| Compound | Space group | Method | Unscreened Drude plasma energy [eV] | Lowest unscreened intraband plasma energy over electric-field directions [eV] | Lowest volume plasmon energy E_p [eV] | Percentage of solar radiation absorbed by an opaque slab [%] | Visible light transmittance of a 10 nm film [%] | Width of the hyperbolic region [eV] |
|---|---|---|---|---|---|---|---|---|
| IrRhMn2 | I4/mmm, no. 139 | DFT-r2SCAN | 4.82 | 3.80 | 22.63 | 37 | 9 | 0.00 |